Computed values

When few-layer MoSe2 (N = 3) in the AbA BaB AbA configuration (site letters run upward through the stack, cations lowercase and anions uppercase) is calculated with optB86b-vdW (remark: not checked against measurements), the electrostatic potential offset of layer 2 relative to layer 1 (averaged over each layer's atoms, layers labelled from the bottom) is 8.8 mV and the electrostatic potential offset of layer 3 relative to layer 2 (averaged over each layer's atoms, layers labelled from the bottom) is -8.8 mV. When the aqueous oxidation of the Si-Si bond of Si(OSiH3)(SiH3)(OH)-SiH3 (a cluster model of silicon with oxygen) by peracetic acid (stepwise oxidation mechanism, 3 additional explicit waters, etchant concentration 1 mol/L) is calculated with ωB97M-V/SMD//B3LYP-D4 (remark: this method missed its lab check; the change with temperature is unreliable), the Δ‡G at 80 °C (greatest increase from the reactants or any preceding local minimum) is 92.0 kJ/mol and the log10 of the reaction rate per bond in 1/s from the Eyring equation at 80 °C with 1 M etchant is -0.7. We ran RPBE//rev-vdW-DF2 on Mo(CH2CHCHCH2)* + O* → Mo* + CH2CHCH(CH2)O* on Mo(110) (remark: this method puts whole depositions too far uphill) and found that its reaction energy with each species adsorbed separately is 1.94 eV. We ran HSE06 on N substituting for O (N_O) in zircon-type ZrSiO4 (most stable configuration of each charge state) (remark: the supercell may bias an open shell's anisotropy; not checked against measurements) and found that its ΔE^f (q = 0, hydrostatic, ΔV/V_0 = -1.5%) is 57 meV, its ΔE^f (q = 0, hydrostatic, ΔV/V_0 = +1.5%) is -55 meV, its formation enthalpy change of the defect in charge state 0 with -2% equibiaxial strain in the (001) plane is 94 meV, its formation enthalpy change of the defect in charge state 0 with +2% equibiaxial strain in the (001) plane is -72 meV, its formation enthalpy change of the defect in charge state 0 with uniaxial loading along [100] to -1% strain, preferred orientation is -3 meV and its formation enthalpy change of the defect in charge state 0 with uniaxial loading along [100] to +1% strain, preferred orientation is -42 meV. When the Mg–B complex (Mg_Si–B_Si) in alpha-quartz SiO2 (charge -1, C1 symmetry, local vibrational mode: the highest of 4) is calculated with r2SCAN, the fraction of the mode's kinetic energy localized on the defect's B atom is 0.55, the proportion of the vibrational mode's kinetic energy carried by an O neighbour 1.36 Å away from the B of the defect (greater share of 2 such neighbours) is 0.26, the KE(O)/KE(mode) for O at 1.36 Å from defect B (lower ratio of 2 such atoms) is 0.09 and the inclination to the c axis of the motion of the boron atom in the defect is 51 °. We ran r²SCAN+rVV10 on the reaction Si-O + HF → Si-F + H-O of one molecule with one Si-O bond in vitreous Hf2Si2O5N2 (at one 1.68 Å bond picked as typical, with the attacked Si bonded to 2 O and 2 N, and the leaving O to 1 Si and 2 Hf at angles of 92° and 127° to the bond, with the molecule beside it, before it reacts) (remark: a learned potential made the glass) and found that its q_Bader(attacked Si) is 3.15 e, its net atomic charge of the leaving O from Bader analysis is -1.49 e, its QTAIM charge of the molecule's F atom is -0.82 e and its transferred-H Bader charge is 0.73 e. We ran r²SCAN-D4//ωB97X-D3(BJ) on the gas-phase dissociative ionization e⁻ + In(OMe) → In⁺ + OCH3 + 2 e⁻ (remark: not checked against measurements) and found that its thermochemical onset at 0 K is 9.19 eV. When a surface W atom (bonded to 10 W, and to C of the adsorbate; 0.1 Å above the adsorbate-free surface's top heavy atom) beside intact adsorbed 1,3-dimethylimidazol-2-ylidene on clean (110) surface of tungsten (coverage 0.88 × 10¹⁴ cm⁻²) is calculated with PBEsol ΔSCF on r²SCAN+rVV10 geometries (remark: its lab check passed, but had no case like this), the W 4f7/2 core-level binding energy (CLBE, Fermi-level reference, aligned to one measured peak) is 31.18 eV and the W 4f7/2 relative binding energy (substrate line set to zero) is -0.21 eV. We ran PBEsol on rock-salt MgO with 2 Ba for Mg in 16 formula units (one quasi-random cell, stress-free, space group Fmm2, pseudocubic axes a ≤ b ≤ c, single domain at 0 K and fixed strain) (remark: the same calculation in r2SCAN+rVV10 missed its lab check; the rock-salt cell is partly reconstructed; r2SCAN+rVV10 misses the rise in permittivity seen in real (Be,Mg)O films) and found that its average static permittivity ⟨ε_s⟩ is 12.4, its total (electronic + ionic) dielectric constant along a is 10.6, its total (electronic + ionic) dielectric constant along b is 13.3 and its static ε_r along c is 13.3. We ran r²SCAN with spin–orbit coupling + Boltzmann transport with a constant mean free path on Nb2GaC MAX phase (r2SCAN lattice parameters and atomic positions) (remark: not checked against measurements) and found that its three-axis average of the transverse orbital MR at a field-mean free path product of 100 T nm is 1.3 %, its three-axis average of the transverse orbital MR at a field-mean free path product of 1000 T nm is 40 %, its relative resistivity change from orbital motion in a longitudinal magnetic field, averaged over three axes at Bℓ = 100 T nm is 0.42 % and its relative resistivity change from orbital motion in a longitudinal magnetic field, averaged over three axes at Bℓ = 1000 T nm is 10 %. When gaseous MoCl4I (name: tetrachloroiodomolybdenum) is calculated with ωB97M-V//ωB97X-D3(BJ) (remark: not checked against measurements), the EA_adiab is 4.42 eV. When gaseous cyclohexene is calculated with B2GP-PLYP-D3(BJ)//ωB97X-D3(BJ), the vertical IP is 9.07 eV and the adiabatic ionization energy is 8.72 eV. When oxygen interstitial (O_i) in amorphous InGaZnO4 (at a site where it rests at charge 0 as a peroxide ion, with O bonded to Ga at 1.86 Å, and O bonded to Zn at 2.01 Å, In at 2.15 Å, Fermi level at the conduction band minimum, against ½O2) is calculated with HSE06 (relaxed in HSE06) (remark: a learned potential made the glass; not checked against measurements, and a related check on crystals missed; one site in one model), the E_f (q = 0) is 0.80 eV, the E_f (q = -1) is 0.27 eV and the E_f (q = -2) is -1.14 eV. We ran ωB97M-V//ωB97X-D3(BJ) on the gas-phase dissociative ionization e⁻ + HfF4(SMe2) → HfF3(SMe2)⁺ + F + 2 e⁻ (remark: not checked against measurements) and found that its thermochemical onset at 0 K is 12.67 eV. When a short-circuited Ti(0001)/Hf0.5Zr0.5O2(111)/Ti(0001) capacitor with a polar Pca2_1 film (ordered alloy, 6 cation layers thick, Ti (hcp) strained to the film's in-plane lattice, single-domain state, abrupt interfaces, polarization zero at cubic fluorite) is calculated with r²SCAN+rVV10 (remark: not checked against measurements), the algebraically smaller principal strain of the electrode made commensurate with the film (compression negative) is -7.9 % and the major principal strain imposed on the electrode to fit the film (positive in tension) is -5.4 %. We ran harmonic transition-state theory on rev-vdW-DF2 on the reaction Ni(CH2CHCH2)(Cp)* + H* → Ni(CH2CHCH2)* + CpH* on Ni/Si-terminated NiSi(010) (axes b < a < c) (remark: this method missed its lab check on barriers; the path may rise further; only an estimate, as no saddle converged) and found that its log10(k_f/s⁻¹) at 200 °C, per site at unit coverages is 4.8, its log10(k_f/s⁻¹) at 300 °C, per site at unit coverages is 6.1, its log10(k_f/s⁻¹) at 400 °C, per site at unit coverages is 7.0 and its lg(k_rev/s⁻¹) at 300 °C, site-normalised, unit coverages is -11.9.